{"compound": "ZrRhAs", "space_group": "F-43m, No. 216", "system": "(110) surface plane, 4.3 Å thick film", "method": "PBEsol", "E_vac − E_CBM [eV]": 3.64}
{"compound": "Ag13In2", "space_group": "P-1, No. 2", "system": "(100) surface plane, 9.9 Å thick film", "method": "HSE06", "calculated E_gap [eV]": 0.00}